compound & space group & functional & theoretical density [g/cm³] & formation energy with respect to competing phases [meV/atom] & atomisation energy per atom [eV/atom] & experiment \\
\hline
SrSn4Te5 & I4 & r2SCAN+rVV10 & 6.02 & 28 & 3.44 & - \\
cubic CsGeCl3 & #217 & r2SCAN+rVV10 & 3.37 & -14 & 3.35 & CsGeCl3 (hexagonal): density 3.15 g/cm³ (298 K) \\